Simulation summary

Compound & Method & Breaking Ti-N bond distance at the TS [Å] & ν‡ (magnitude of the imaginary frequency, fixed slab) [cm⁻¹] & Q$_{ads}$^TS (Bader, net) [e] & ZPE correction to E$_a$,fwd [eV] \\
\hline
reaction Ti(CH3CH(CH3)O)4(NH2)* → Ti(CH3CH(CH3)O)4* + NH2* on N/Ti-terminated TiN(100) & rev-vdW-DF2 & 3.12 & 131 & -1.12 & -0.02 \\